| Formula | Case | Theory | Remark | Result |
|---|---|---|---|---|
| amorphous InGaZnO4 of low density (5.24 g/cm³) | O atom (bonded to 1 In, 1 Ga and 2 Zn; 3.45 Å from the defect) at an O vacancy (charge 0; the missing O was bonded to 1 Ga and 3 Zn; nearest metals Ga at 1.6 Å, Zn at 1.7 Å, Zn at 2.5 Å, Zn at 2.6 Å and Zn at 3.7 Å) | HSE06 on r2SCAN geometries | such values missed their lab check; a learned potential made the glass | ¹⁷O NMR quadrupolar coupling parameter C_Q -2.17 MHz |
| amorphous oxide with a metal composition of In:Ga:Zn = 4:1:1 | O atom (bonded to 2 In and 1 Ga; 3.99 Å from the defect) at interstitial H (charge +1; as a hydroxyl; nearest metals In at 2.6 Å, In at 2.6 Å, In at 2.7 Å, In at 3.2 Å and In at 3.5 Å) | r2SCAN | such values missed their lab check; a learned potential made the glass; the structure isn't a minimum in HSE06 | ¹⁷O NMR quadrupolar coupling parameter C_Q 5.01 MHz; quadrupolar asymmetry parameter ηQ 0.28 |
| amorphous oxide with a metal composition of In:Ga:Zn = 3:2:1 | O atom (bonded to 2 In and 1 Ga; to 3 In and 1 Zn without the defect; 2.42 Å from the defect) at an O vacancy (charge +2; the missing O was bonded to 2 In and 2 Ga; nearest metals In at 2.2 Å, Ga at 2.2 Å, Ga at 2.3 Å, In at 2.4 Å and In at 3.0 Å) | r2SCAN | such values missed their lab check; a learned potential made the glass; includes a lasting rearrangement of the glass | ¹⁷O NMR quadrupolar coupling parameter C_Q 4.73 MHz; quadrupolar asymmetry parameter ηQ 0.49 |
| amorphous oxide with a metal composition of In:Ga:Zn = 4:2:3 | O atom (bonded to 1 In, 2 Ga and 1 Zn; 2.94 Å from the defect) at interstitial H (charge -1; as H on metal; nearest metals In at 1.9 Å, In at 1.9 Å, Zn at 3.5 Å, Zn at 3.5 Å and In at 3.6 Å) | r2SCAN | such values missed their lab check; a learned potential made the glass; usually not the lowest form at this charge; includes a lasting rearrangement of the glass | ¹⁷O NMR quadrupolar coupling parameter C_Q -1.64 MHz; quadrupolar asymmetry parameter ηQ 0.78 |
| amorphous oxide with a metal composition of In:Ga:Zn = 3:1:1 | O atom (bonded to 3 In and 1 Ga; 3.84 Å from the defect) at interstitial H (charge -1; as H on metal; nearest metals Ga at 1.6 Å, Ga at 2.1 Å, Ga at 3.1 Å, In at 3.2 Å and In at 3.2 Å) | LAK on r2SCAN geometries | such values missed their lab check; a learned potential made the glass; usually not the lowest form at this charge | ¹⁷O NMR quadrupolar coupling parameter C_Q -2.89 MHz |
| amorphous In-Ga-Zn oxide (In:Ga:Zn = 2:1:1) | O atom (neighbours Ga at 1.84 Å (which has 4 O), In at 2.10 Å (4 O), In at 2.20 Å (5 O); 2.59 Å from the defect) at an O vacancy holding one H (charge -1; as H on metal; the missing O was bonded to 2 In and 2 Zn; nearest metals Zn at 1.5 Å, Zn at 2.1 Å, In at 2.5 Å, In at 2.5 Å and In at 2.9 Å) | LAK on r2SCAN geometries | such values missed their lab check; a learned potential made the glass; it may ionize in a larger cell; metals trap two of the electrons, and in HSE06 such forms are almost never as stable as charge +1; includes a lasting rearrangement of the glass | ¹⁷O NMR quadrupolar coupling parameter C_Q 5.73 MHz; quadrupolar asymmetry parameter ηQ 0.24 |
| amorphous InZnO_x (In/Zn = 1/1) | O atom (bonded to 3 In and 1 Zn at 2.06 to 2.36 Å), undefected host, quenched structure no. 2 | r2SCAN with semicore states | such values missed their lab check; a learned potential made the glass | ¹⁷O NMR quadrupolar coupling parameter C_Q 1.79 MHz |
| amorphous oxide with a metal composition of In:Ga:Zn = 1:1:2 | O atom (neighbours Zn at 1.96 Å (which has 4 O), In at 2.17 Å (4 O), In at 2.18 Å (6 O), In at 2.22 Å (5 O); 2.86 Å from the defect) at an O vacancy holding one H (charge +1; as H on metal; the missing O was bonded to 2 In and 2 Zn; nearest metals Zn at 1.9 Å, In at 2.1 Å, In at 2.5 Å, Zn at 3.0 Å and Ga at 3.4 Å) | r2SCAN | such values missed their lab check; a learned potential made the glass | ¹⁷O NMR quadrupolar coupling parameter C_Q 1.77 MHz; quadrupolar asymmetry parameter ηQ 0.69 |